Computed values

## Pd<sub>2</sub>In<sub>3</sub> [P-3m1], r²SCAN geometry
r²SCAN + Boltzmann transport with a constant mean free path results
remark: this method missed its lab check
apparent charge-carrier density from the modulus of the mean Hall constant at 295 K: 2.56 ×10²² cm⁻³
Hall mobility per nm of mean free path at 295 K: 1.65 cm²/Vs

## Au3In2 [P-3m1], r2SCAN structure
r²SCAN + Boltzmann transport with a constant mean free path results
remark: this method missed its lab check; the lattice has imaginary phonons at 295 K in one or more functionals; the bands' parts of the mean Hall coefficient nearly cancel, so unequal scattering could change even its sign
apparent charge-carrier density from the modulus of the mean Hall constant at 295 K: 9.98 ×10²² cm⁻³
Hall mobility per nm of mean free path at 295 K: 0.486 cm²/Vs

## NiBi<sub>3</sub> [Pnma], at the r2SCAN equilibrium geometry, lattice constants ordered b < a < c
PBEsol + Boltzmann transport with a constant mean free path results
remark: the same calculation in r2SCAN missed its lab check; without dispersion, so weakly bound layers or chains may lie too far apart; so anisotropic that a polycrystal's value can lie far from the mean
apparent charge-carrier density from the modulus of the mean Hall constant at 295 K: 1.76 ×10²² cm⁻³
Hall mobility per nm of mean free path at 295 K: 1.58 cm²/Vs

## ReBe2 [P63/mmc], r2SCAN structure
r²SCAN + Boltzmann transport with a constant mean free path results
remark: this method missed its lab check; the bands' parts of the mean Hall coefficient nearly cancel, so unequal scattering could change even its sign
apparent charge-carrier density from the modulus of the mean Hall constant at 295 K: 9.46 ×10²² cm⁻³
Hall mobility per nm of mean free path at 295 K: 0.692 cm²/Vs